Calculated properties

With PET-OMat-S (machine-learned potential), we obtain for orthorhombic ordered Si0.5Ge0.5 (Pnnm) a formation energy of 0.0 eV per atom.